DFT results

With harmonic transition-state theory on optB88-vdW//rev-vdW-DF2, we obtain for the reaction Ir(MeCp)(cod)* → Ir(cod)* + (MeCp)* on Ir(111) precovered with 5.6 CO per nm² (1.61 nm² cell, cod: 1,5-cyclooctadiene) (remark: the same calculation in rev-vdW-DF2 missed its lab check on clean surfaces' barriers; DFT didn't follow the whole path; may be too fast, as any rise to the separated fragments isn't counted) a lg(k_fwd/s⁻¹) at 200 °C of 0.2, a lg(k_fwd/s⁻¹) at 300 °C of 2.4, a lg(k_fwd/s⁻¹) at 400 °C of 3.9 and a decadic logarithm of the reactive sticking coefficient at 300 °C in the absence of blocking by the layer of -5.0. With PBE0-D3(BJ)/SMD//B3LYP-D4 with 12 explicit outer waters, we obtain for the dissociation of aqueous [Ce(C₄H₅O₆)(H₂O)₆]²⁺ into [Ce(C₄H₄O₆)(H₂O)₆]⁺ and H⁺ (ligand, in any protonation state: L-tartrate) (remark: the same calculation in ωB97M-V/SMD missed its lab check; the method's mean absolute error on like measurements is 2.2 log units) an ionisation constant pKa at 25 °C of 4.5. With r2SCAN on r2SCAN+rVV10 geometries, we obtain for a free-standing (101) film of 5 cation layers cut from tetragonal (P42/nmc) HfO2 (indexed on a 3.6 × 3.6 × 5.2 Å cell, with 1 × (3 O replaced by 2 N) on each face per 45 Å² cell) (remark: not checked against measurements; the bare film is only metastable; it may have no barrier to the lower form; only metastable) a reaction energy ΔE of the bare slab with NH₃, giving off H₂O, per 3 O removed and 2 N incorporated (ΔE < 0 favourable) of 5.127 eV. With LAK with a full core hole on r2SCAN geometries, we obtain for an O atom (neighbours Ga at 1.85 Å (which has 5 O), Zn at 1.93 Å (4 O), Ga at 1.96 Å (5 O)) in amorphous 1:3:6 indium-gallium-zinc oxide (defect-free, melt-quenched sample 5, broadened by 1 eV, energy scale aligned to the experimental peak of ZnO) (remark: such values missed their lab check; a learned potential made the glass) an oxygen K-edge photoabsorption onset (defined by σ reaching 0.25 Mb) of 531.89 eV, a normalized first moment of the O K-edge XAS spectrum over 528–548 eV of 539.06 eV, an energy position of peak 1 of 4 in the O K-edge X-ray absorption near-edge structure of 533.4 eV, an O K-edge absorption peak energy (2nd of 4 peaks) of 535.0 eV, an oxygen K-edge NEXAFS peak position (3rd peak out of 4) of 542.1 eV and an O K-edge XAS peak position (4th of 4 peaks) of 547.3 eV. Calculations on the point defect Bi_Mg in rutile magnesium fluoride with DFT-HSE06 (remark: spin-orbit coupling matters here, and is left out; the carriers may be the host's own; a charge may not be stable; the host's gap may be too narrow) yield a (2+/+) double donor level above the valence band of 0.62 eV and a (2+/+) double donor level below the conduction band of 8.85 eV. With rev-vdW-DF2//r2SCAN+rVV10, we obtain for the reaction O-H* + AlH3(NEtMe2) → O-AlH2(NEtMe2)* + H2 (first ligand exchange) on α-cristobalite SiO₂(101) slab with 4.9 single Si–OH groups per square nanometer of surface (cell area 1.63 nm²) (remark: r2SCAN+rVV10 missed its lab check on barriers) an activation energy Ea measured from the adsorbed state of 0.49 eV, a transition-state energy relative to the separated reactants of -0.36 eV and a reverse barrier from the adsorbed products of 1.83 eV. With DFT-r2SCAN, we obtain for C_Si near the interface of 4H-SiC(112̄0) capped with nitrided SiO₂ (4H-SiC side of interface 1, 2.3 Å deep, C_3N_1 site) (remark: one site in one model; the same calculation in HSE06 missed its lab check) a spacing of the (q/q−1) and (q+1/q) charge transition levels, U_eff = ε(q/q−1) − ε(q+1/q), at q = 0 of 3.29 eV and a spacing of the (q/q−1) and (q+1/q) charge transition levels, U_eff = ε(q/q−1) − ε(q+1/q), at q = -1 of 0.19 eV. Calculations on the point defect Ba_Al in ordered Ga₀.₅Al₀.₅Sb (space group P4̄m2) (ordered alloy, under the most favorable growth conditions for the defect, Δμ_Ba = -2.47 eV and Δμ_Al = -0.37 eV relative to the elemental phases) with r2SCAN+rVV10 with HSE06 band edges (remark: not converged with the cell's size; not checked against measurements) yield an energy of formation for net charge 0 with the electron chemical potential at the VBM of 3.05 eV, an energy of formation for net charge -1 with the electron chemical potential at the VBM of 3.57 eV and a formation energy for EF in the middle of the band gap of 3.02 eV. Calculations on the point defect Si_Sn in ordered inverse spinel zinc orthostannate (space group P4₁22) with DFT-r2SCAN yield a r_min(Si–O), charge state q = 0 of 1.79 Å and a Si displacement from the ideal lattice site, charge state 0 of 0.04 Å. Calculations on the reaction Al(N(CH3)2)(EtCp)* → Al(N(CH3)2)* + (EtCp)* on Al-terminated NiAl(100) with harmonic transition-state theory on optB88-vdW//rev-vdW-DF2 (remark: the same calculation in rev-vdW-DF2 missed its lab check on barriers; an adsorbate's ring lies on the surface, and has nearly left its metal; the barrier may be far too high, as the top wasn't joined to the reactant; no saddle, as the path falls straight to the products) yield a lg(k_fwd/s⁻¹) at 200 °C of 5.0, a lg(k_fwd/s⁻¹) at 300 °C of 6.7 and a lg(k_fwd/s⁻¹) at 400 °C of 7.8. With DFT-HSE06, we obtain for a regular Ge-Ge bond near the interface of nitrided GeO2 on Ge(001) (0.1 Å into the amorphous GeO2 from interface 2, at a site bonded to 3 Ge + 1 O) (remark: one site in one model; not converged with the cell's size; this method missed its lab check) a spacing of the (q/q−1) and (q+1/q) charge transition levels, U_eff = ε(q/q−1) − ε(q+1/q), at q = -1 of -1.53 eV. With DFT-HSE06, we obtain for Os on Ga's site in InGaZnO4 (space group P2/m) (Ga and Zn ordered in rows, charge 0, spin 3/2, about Cs symmetry, nucleus: Os with 5 O at 1.95 to 2.22 Å, part of the defect and with the most spin) a spin-up minus spin-down electron count in the atom's Voronoi cell of 2.204 electrons, a l = 0 projected spin population in the atom's PAW sphere of 0.219 electrons, a site-projected net spin of p character (PAW sphere) of 0.025 electrons, a d contribution to the site's PAW-sphere spin magnetisation of 2.026 electrons and a f-projected spin magnetization within the atom's PAW sphere of -0.005 electrons. Calculations on Al on La's site next to Al on La's site in hexagonal La2O3 (space group P-3m1) (charge 0, Ci but nearly C2h symmetry, local vibrational mode: the 6th highest of 7, mostly of atoms other than the defect's Al and Al) with DFT-r2SCAN yield a fraction of the mode's kinetic energy on an O atom 1.77 Å from the defect's Al (largest fraction among 4 such atoms) of 0.18, a kinetic energy distribution (KED) fraction for the 2nd most contributing of 4 O atoms located 1.77 Å from the defect Al of 0.17, a mode kinetic energy fraction on O at 1.81 Å from the defect Al atom (higher value of 2 such neighbors) of 0.17, a mode kinetic energy fraction on O at 1.81 Å from the defect Al atom (lower value of 2 such neighbors) of 0.17, a fraction of the mode's kinetic energy on an O atom 1.77 Å from the defect's Al (3rd largest fraction among 4 such atoms) of 0.14 and a mode kinetic energy fraction on the 4th largest contributor of the 4 O neighbours 1.77 Å from the defect's Al of 0.14. Calculations on AlSb (F-43m) with Zn on 6.25% of the Al sites (1.1×10²¹ cm⁻³) (periodic array of neutral dopants, at the undoped r2SCAN+rVV10 lattice) with DFT-r2SCAN (remark: the same calculation in HSE06 missed its lab check) yield a relative change in the optical effective mass due to spin-orbit coupling for the undoped host at the same hole density in the rigid-band approximation of 28 %. With HISS, we obtain for the point defect Au_Zr in baddeleyite (zirconium dioxide) (μ_tot(q = +1) = 0 μB, μ_tot(q = 0) = 1 μB) (remark: one charge is never the lowest (negative U); one vibration describes it poorly; from an extrapolated curve; such values missed their lab check) a Huang-Rhys parameter for charge state +1, from the relaxed geometry of charge state 0 of 46. Calculations on a shorted capacitor of polar (Pca21) Hf0.5Zr0.5O2 (111) between Pt(111) electrodes (6 cation planes thick, ordered alloy, fcc Pt strained to fit the film, abrupt single-domain model, polarization counted from cubic fluorite, with 1 O removed for each outermost cation at its top interface, polarized toward the top interface) with r2SCAN+rVV10 (remark: not checked against measurements; an electrode reconstructed; the film became polar in the plane at an interface) yield an out-of-plane electric field in the film (negative when opposite to the polarization) of -6.6 MV/cm. With DFT-r2SCAN, we obtain for an N dangling bond (backed by two Si) with added H near the interface of Si₃N₄ on the polar faces of GaN (depth 5.4 Å in a-Si₃N₄ from interface 1 with the Ga face (0001) of GaN) (remark: one site in one model; a lower structure may be missing; not checked against measurements) a H binding energy relative to the gas-phase atom (positive when bound, EF midway between the VBM and CBM of GaN) of 4.64 eV and an energy cost of removing the bound H as a free atom with EF at the conduction band edge of GaN of 3.63 eV. Calculations on the point defect Rh_La in rhombohedral LAO (space group R3̄c) with DFT-r2SCAN (remark: this charge state isn't settled) yield a rhodium Bader net charge at a total defect charge of +3 of 1.74 e. With HSE06 on r2SCAN geometries, we obtain for an O atom (bonded to 2 In and 1 Ga; to 2 In, 1 Ga and 1 Zn without the defect; 3.51 Å from the defect) at interstitial H (charge +1; as a hydroxyl; nearest metals Zn at 2.4 Å, Ga at 2.5 Å, Zn at 2.5 Å, In at 2.9 Å and In at 3.1 Å) in amorphous 3:2:1 indium-gallium-zinc oxide (remark: such values missed their lab check; a learned potential made the glass) an oxygen-17 quadrupolar coupling C_Q of 4.20 MHz. With DFT-HSE06, we obtain for N_O–N_O in rutile stannic oxide (space group P4₂/mnm) (charge +2, spin 1, about C1 symmetry, nucleus: Sn with 6 O at 2.04 to 2.07 Å, 4.58 Å from the atom with the most spin) (remark: the isotropic part lacks core polarization) an isotropic component of the tin-119 hyperfine tensor of 13.9 MHz and an anisotropic ¹¹⁹Sn hyperfine coupling constant b (A∥ = a + 2b) of 0.48 MHz. With rev-vdW-DF2, we obtain for Ni/Si-terminated NiSi(010) with N in a subsurface interstitial position (axes b < a < c, weakest-bound atom of a 5.2 N atoms/nm² adlayer (3 per cell), rest left on the surface, most stable site within 2.15 Å below the surface) a max. host atom displacement (combined effect of all N in the cell) of 0.85 Å and a host-lattice strain energy per cell due to all N atoms of 1.94 eV. With PBEsol ΔSCF on r2SCAN+rVV10 geometries, we obtain for a surface Mg atom (bonded to 5 O, and to Cl of the adsorbate; 0.1 Å above the adsorbate-free surface's top heavy atom; one of 4 alike) beside intact adsorbed TaCl5 on bare MgO(100) (coverage 0.71 per nm²) (remark: its lab check passed, but had no case like this; a bond of the surface opens) a ΔEB(Mg 2p3/2) relative to the substrate line of 0.80 eV. With r2SCAN+rVV10, we obtain for one adsorbed Ir atom on an Al(110) substrate (remark: this method missed its lab check on metal adatoms; the adatom is metastable, as it's lower once it enters or rearranges the surface) an adatom adsorption energy, E_ads = E(slab+atom) − E(slab) − E(atom) of -8.477 eV. Calculations on Mg_Al–Hf_Al in 2H-aluminum nitride (charge -1, spin 1/2, about Cs symmetry, nucleus: Al with 4 N at 1.87 to 1.90 Å, 5.27 Å from the atom with the most spin) with DFT-HSE06 (remark: rough, as it's sensitive to the k-mesh; the isotropic part lacks core polarization) yield a smallest-magnitude principal value of the ²⁷Al hyperfine tensor of 19.0 MHz, a principal ²⁷Al hyperfine coupling of second-largest magnitude of 19.4 MHz and an aluminum-27 A-tensor principal value with the largest magnitude of 22.1 MHz. With DFT-r2SCAN, we obtain for a free-standing 1.1 nm thick (100) film of CuAl2 (space group I4/mcm) (11 atomic layers, both faces Al-terminated and cut 1.09 Å above the next Al layer, with 3.5 O atoms/nm² adsorbed in an ordered layer on the top face, 300 K, current along [010]) (remark: not checked against measurements; partly reconstructed from the ideal cut) a ballistic electrical conductance per unit transverse length of 6.60 G₀/nm, an area-normalized ballistic conductance of 0.465 ×10¹⁵ S/m², a ballistic conductance per unit area normalised by its bulk value of 0.501, a conductivity relative to bulk at the same constant relaxation time of 0.342 and a ballistic conductance ratio G/G_clean (same crystallographic direction) of 0.567. Calculations on the point defect Agᵢ in YAG (yttrium aluminum garnet) (space group Ia3̄d) with DD-RSH-CAM (remark: this charge state isn't settled) yield a r_min(Ag–O), charge state q = +4 of 1.89 Å, a r_min(Ag–O), charge state q = +3 of 1.84 Å, a r_min(Ag–O), charge state q = +2 of 1.91 Å and a r_min(Ag–O), charge state q = +1 of 2.03 Å. Calculations on Fᵢ–Zn_Ga in wurtzite gallium(III) nitride (space group P6₃mc) (in the q = 0 charge state) with DFT-r2SCAN (remark: such values missed their lab check) yield an initial-state chemical shift of the nitrogen 1s binding energy for one atom 2.0 Å from the centre of the defect, referenced to the perfect lattice of -0.54 eV, a nitrogen 1s initial-state core-level shift (CLS) in binding energy with respect to the pristine crystal, for the one atom with the lower value among 2 inequivalent types 2.3 Å from the center of the defect of -0.36 eV, an initial-state ΔEB(N 1s) w.r.t. perfect crystal (one atom at r = 2.3 Å from defect center, higher-valued of 2 site types at this r) of 2.00 eV, an initial-state chemical shift of the nitrogen 1s binding energy for one atom 2.4 Å from the centre of the defect, referenced to the perfect lattice of -0.36 eV, an initial-state chemical shift of the nitrogen 1s binding energy for one atom 3.0 Å from the centre of the defect, referenced to the perfect lattice of 0.16 eV and an initial-state chemical shift of the nitrogen 1s binding energy for one atom 3.4 Å from the centre of the defect, referenced to the perfect lattice of 0.10 eV. With rev-vdW-DF2, we obtain for the band of the As-H stretch of AsH2 bonded to Si (the higher in wavenumber of 2 such; one mode per cell) at the reacting site after the step AsH3(g) → AsH2* + H* (at the two atoms of one dimer (bare Si and bare Sn)) on clean Si(001)-(2×1) surface (2.4 nm² surface cell) (remark: the product may have lower forms) a harmonic vibrational frequency of 2055 cm⁻¹. Calculations on a ferroelectric Pca2_1 Hf₀.₅Zr₀.₅O₂(001) film sandwiched between W(110) electrodes under short-circuit conditions (8 cation planes thick, ordered alloy, bcc W strained to fit the film, abrupt single-domain model, polarization counted from cubic fluorite, with Ru in place of the metal of the electrode's first plane at its top interface, polarized away from the top interface, at the interface that the polarization points toward) with r2SCAN+rVV10 (remark: not checked against measurements) yield a surface density of contacts between the film's Hf and the electrode's W of 15.1 per nm², a min. contact length (film Hf to electrode W) of 2.86 Å and an interatomic distance averaged over Hf(film)···W(electrode) contacts of 3.31 Å. With transition-state theory on rev-vdW-DF2//r2SCAN+rVV10, we obtain for the etch step (*N)Si(OH)3 + H2O(g) + H2O(g) → *NH + H2O(g) + Si(OH)4(g) (H2O breaking the last Si-N back bond, with a second H2O as the proton's relay; once the site has reacted with 2 H2O) on β-Si3N4(0001) with 6.0 OH and 6.0 NH per nm² (1.50 nm² cell) (remark: r2SCAN+rVV10 missed its lab check on barriers; a higher saddle may lie on the way; the reference surface relaxed to a lower form; the surface is metastable, as it has a lower form) a log10 of the elementary-step rate constant in s⁻¹ from the adsorbed state at T = 25 °C of -17.8, a log10 of the elementary-step rate constant in s⁻¹ from the adsorbed state at T = 250 °C of -5.8 and a log10 of the elementary-step rate constant in s⁻¹ from the adsorbed state at T = 600 °C of 0.5. Calculations on the band of the Mo-F stretch of F bonded to Mo (the higher in wavenumber of 2 such; one mode per cell) at the reacting site before the step O-H* + O-MoF5* → (O)2MoF4* + HF (earlier: MoF6 binds at O-H and loses F as HF) on hydroxylated α-Al₂O₃(0001) surface with 15.3 bridging OH groups per nm² (1.4 nm² surface cell) with rev-vdW-DF2 (remark: not checked against measurements) yield an IR intensity per cell from the dynamic dipole normal to the surface of 78 km/mol. With DFT-HSE06, we obtain for Si_Hf–F_O in HfSiO₄ (hafnium orthosilicate) (space group I4₁/amd) (most stable geometry for each charge state) (remark: the supercell may bias an open shell's anisotropy; not checked against measurements) a formation energy relative to the unstrained crystal at -1.5% hydrostatic volume strain, defect charge 0 of 37 meV, a formation energy relative to the unstrained crystal at +1.5% hydrostatic volume strain, defect charge 0 of -70 meV, a strain-induced shift in formation energy under +2% in-plane biaxial strain on (001), charge state q = 0 of -218 meV, a ΔE_form (-1% strain, uniaxial stress ∥ [100], q = 0, most stable orientation) of -56 meV and a ΔE_form (+1% strain, uniaxial stress ∥ [100], q = 0, most stable orientation) of -54 meV.